Calculated properties

[HSE (32% exact exchange)] Sn in Al36Ga12N48: formation energy ΔE_f from strain-free parent binaries = 8 meV per cation
[LDA] Ti/AlP(3 ML)/GaP(110): electron barrier Φ_e = 1.88 eV, log10 of the density of states at midgap = 13.18 per eV and cm², interface separation work (W_sep) = 2.49 J/m^2
[r2SCAN+rVV10] PtO (platinum monoxide) (space group P42/mmc, no. 131), (211) facet: surface energy γ = 1.46 J/m^2
[r2SCAN] YCo2B2C (space group I4/mmm, no. 139): magnetic moment per atom = 0.00 μB per atom